DFT results

r²SCAN+SOC gives a neutral In vacancy in Nb2In [I4/mmm] (27-atom cell) a DOS within ~0.4 eV of E_F of 0.805 states/eV per atom.

BEEF-vdW predicts that a Nb dopant on a Hf site in ordered Hf₀.₂₅Zr₀.₇₅N [P-6m2] (on 1 of 4 sublattice sites) has a DOS within ~0.4 eV of E_F of 0.298 states/eV per atom.

AM05 predicts that a Sn dopant on an In site in InPd₂O₄ [C2/c] (on 1 of 4 sublattice sites) has a DOS within ~0.4 eV of E_F of 0.222 states/eV per atom.

optB88-vdW gives a Ga dopant on a Zn site (next to 10 Zn) in Zn₁₁HfMg [P-1] (on 1 of 22 sublattice sites) a DOS within ~0.4 eV of E_F of 0.235 states/eV per atom.

optB88-vdW predicts that a Nb dopant on a Zr site (8-fold site) in Zr₅Si₃N [P6₃/mcm] (on 1 of 20 sublattice sites) has a DOS within ~0.4 eV of E_F of 0.413 states/eV per atom.

BEEF-vdW gives a neutral Te vacancy in IrPd2Te6 [P-31m] (27-atom cell) a DOS within ~0.4 eV of E_F of 0.468 states/eV per atom.

HSE03 gives a neutral Nb vacancy (site 2 of 5) in Nb11Mo [C2/m] (36-atom cell) a DOS within ~0.4 eV of E_F of 1.164 states/eV per atom.

r2SCAN gives Pd₂Zr [I4/mmm] a DOS within ~0.4 eV of E_F of 0.514 states/eV per atom.